At the r²SCAN level, the (211) surface of GdZn [Pm-3m] shows a surface formation energy of 1.2 J m-2. At the HSE06+D3 level, CuAlTeS [No. 9] shows a ΔEf of -0.7 eV per atom. According to r²SCAN+rVV10, a SmErO3(100) slab [No. 62] (remark: about 0.4 eV more on a face of like energy; 4f levels left out) has a CBM depth below vacuum (semi-local functional) of 0.62 eV and an ionisation potential from a semi-local functional of 6.00 eV. According to r²SCAN, ScMoO2 [No. 13] has a ΔEf of -2.4 eV per atom. According to r²SCAN, ScHf4N [No. 15] has a magnetic moment of 0.0 μB per atom. According to r²SCAN+rVV10, without spin-orbit coupling, averaged at 300 K, over all directions, Mg2GaPN4 [Pc] has a direction-averaged hole mass of 1.57 mₑ. At the r²SCAN level, a Ta5Ga3(102) slab [No. 140] shows a surface formation energy of 2.5 J m-2. At the HSE06+D3 level, ordered Cd0.5Zn0.5Te0.5Se0.5 [No. 160] shows a calculated smallest direct band-gap energy Eg,dir of 1.72 eV, a calculated E_gap with SO coupling of 1.45 eV, a density of 5.78 g cm⁻³ and a formation energy ΔEcp relative to the most competing phases of 32 meV per atom. According to r²SCAN, RbTl3O5 [Pnma] has a ΔEf of -0.9 eV per atom. At the r²SCAN level, Ti5VC3 [C2/m] shows a density of 4.72 g cm⁻³, a formation energy ΔEcp relative to the most competing phases of 55 meV per atom, a cohesive energy of 6.35 eV per atom and a density of states at the Fermi level of 0.57 per eV per atom. At the r²SCAN level, a neutral C vacancy in TiTa3C4 [No. 221] (C-rich growth conditions) shows a defect formation enthalpy ΔHf of 0.8 eV. According to r²SCAN+U, In7V8SbO28 [No. 5] has a B0 of 118 GPa. At the r²SCAN level, tetragonal HfO2 shows a density of 10.50 g cm⁻³, a formation energy ΔEcp relative to the most competing phases of 48 meV per atom and a cohesive energy of 7.77 eV per atom. In experiments on HfO2 (phase not stated), the density is 10 g/cm³ and the cohesive energy is 7.815 eV per atom (heats of formation). At the r²SCAN level, PtGeS [No. 29] shows a ΔEf of -0.7 eV per atom. At the r²SCAN+rVV10 level, Th5Ge3 [P63/mcm] shows a magnetic moment of 0.0 μB per atom. At the r²SCAN level, Sc7Pt2S2 [No. 44] shows a B0 of 92 GPa.